Computed values

tetragonal FeCrCaC₂ (I4̄m2) / r²SCAN / Im ε_inter at ħω = 0.5 eV: 23 / Im ε_inter at ħω = 0.75 eV: 22 / Im ε_inter at ħω = 1 eV: 17 / Im ε_inter at ħω = 1.25 eV: 14 / Im ε_inter at ħω = 1.5 eV: 17 / Im ε_inter at ħω = 2 eV: 9.9